Q: What does DFT (LDA) give for Hg3MgSeTe2S [Pm, monoclinic]?
A: The enthalpy of formation is -0.38 eV per atom.

Q: What does rVV10 give for VCrSe2 [P-4m2]?
A: The enthalpy of formation is -0.43 eV per atom.

Q: What does rSCAN give for AgPdSr [P-6m2, hexagonal] (remark: doubtful: it includes the strain energy of another functional's geometry)?
A: The enthalpy of formation is -0.40 eV per atom.

Task: estimate the r2SCAN+rVV10 result for In3NiAg [P3m1, trigonal].
Answer: enthalpy of formation -0.09 eV per atom

Q: What does rVV10 give for ZrHf2S4Se2 [P3m1, trigonal]?
A: The enthalpy of formation is -1.56 eV per atom.

Task: estimate the r2SCAN+rVV10 result for Ni2Mo [C2/c, monoclinic].
Answer: enthalpy of formation 0.01 eV per atom

Q: What does TM give for BiCdSbF8 [Cm, monoclinic] (remark: doubtful: it includes the strain energy of another functional's geometry)?
A: The enthalpy of formation is -2.41 eV per atom.

Task: estimate the DFT-HSE06 result for WCs3O3F3 [R3, rhombohedral].
Answer: enthalpy of formation -2.57 eV per atom

Task: estimate the MACE-MPA-0 (machine-learned potential) result for Li5PSe [P4/mmm, tetragonal].
Answer: enthalpy of formation -0.88 eV per atom

Q: What does DFT-PBEsol give for MgH4O2Br2 [C2/m, monoclinic]?
A: The enthalpy of formation is -1.33 eV per atom.

Q: What does DFT-PBEsol give for HfTi2Pt4Sb4 [I-42m]?
A: The enthalpy of formation is -0.78 eV per atom.

Task: estimate the DFT (LDA) result for Cu2HgBr3I [P1] (remark: doubtful: it includes the strain energy of another functional's geometry).
Answer: enthalpy of formation -0.52 eV per atom

Task: estimate the PET-OMat-S (machine-learned potential) result for La3Y3Mg2InAl3 [Imm2].
Answer: enthalpy of formation -0.33 eV per atom

Task: estimate the WC result for alpha-zirconium monosilicide [Pnma, orthorhombic].
Answer: enthalpy of formation -1.02 eV per atom
Measurements on it find a formation enthalpy of -35 kcal/mol (B27 orthorhombic).

Q: What does OFR2 give for gallium antimonate [P2/c, monoclinic]?
A: The enthalpy of formation is -1.67 eV per atom.

Q: What does DFT-HSE06 give for VTi2CN2 [Cm, monoclinic] (remark: doubtful: it includes the strain energy of another functional's geometry)?
A: The enthalpy of formation is -1.02 eV per atom.

Task: estimate the DFT-HSE06 result for Bi3Sn2Hf4Sb3 [Fmm2, orthorhombic].
Answer: enthalpy of formation -0.29 eV per atom

Q: What does AM05 give for LaCuIn [P63/mmc]?
A: The enthalpy of formation is -0.32 eV per atom.

Q: What does PET-MAD-S 1.6 (machine-learned potential) give for Fr3TeS [P-6, hexagonal]?
A: The enthalpy of formation is -1.08 eV per atom.

Q: What does WC give for Zn6Pt4ScY [Immm, orthorhombic] (remark: doubtful: it includes the strain energy of another functional's geometry)?
A: The enthalpy of formation is -0.77 eV per atom.

Task: estimate the RPA@r2SCAN result for SnPd2Mg [Fm-3m, cubic].
Answer: enthalpy of formation -0.73 eV per atom

Q: What does r2SCAN+D3(BJ)-ATM give for Ga5Pd [P-62m, hexagonal]?
A: The enthalpy of formation is -0.06 eV per atom.

Task: estimate the SCAN result for quaternary Heusler SnNiCoMn (remark: doubtful: it includes the strain energy of another functional's geometry).
Answer: enthalpy of formation -0.28 eV per atom

Task: estimate the DFT-PBEsol result for RaO2 [C2/m, monoclinic].
Answer: enthalpy of formation -1.86 eV per atom

Q: What does PBEsol+D3 give for In2AlP2Bi [P-3m1, trigonal] (remark: doubtful: it includes the strain energy of another functional's geometry)?
A: The enthalpy of formation is -0.13 eV per atom.

Q: What does SG4 give for Ti2W2CN [Imm2]?
A: The enthalpy of formation is -0.60 eV per atom.

Q: What does DFT-PBEsol give for GaPtTa [P6_3/mmc, hexagonal]?
A: The enthalpy of formation is -0.54 eV per atom.

Task: estimate the DFT-r2SCAN result for GaSc2P [R-3m, rhombohedral].
Answer: enthalpy of formation -1.08 eV per atom

Q: What does PET-OMAD-S (machine-learned potential) give for Al2B3N4Sb [Imm2, orthorhombic]?
A: The enthalpy of formation is -0.49 eV per atom.

Q: What does revTPSS give for Ir6CrTi [P4/mmm, tetragonal] (remark: doubtful: it includes the strain energy of another functional's geometry)?
A: The enthalpy of formation is -0.45 eV per atom.

Task: estimate the r2SCAN+rVV10+SOC result for IrTaV2 [P4_2/mmc, tetragonal].
Answer: enthalpy of formation -0.48 eV per atom

Q: What does DFT-r2SCAN give for Fr4Na4TeSe3 [I4mm]?
A: The enthalpy of formation is -1.25 eV per atom.